According to r2SCAN+rVV10, a surface Al atom (bonded to 5 O, and to O of the adsorbate; 1.7 Å below the adsorbate-free surface's top heavy atom) beside intact adsorbed acetic acid on hydroxylated (1-102) surface of α-Al2O3 with OH coverages of 4.1 nm⁻² (terminal) and 4.1 nm⁻² (bridging) (at a coverage of 0.82/nm²) (remark: a bond of the surface opens) has a shortest bond length Al-O of 1.78 Å, a longest bond length Al-O of 2.03 Å and a bond length Al-O (to the adsorbate) of 1.96 Å.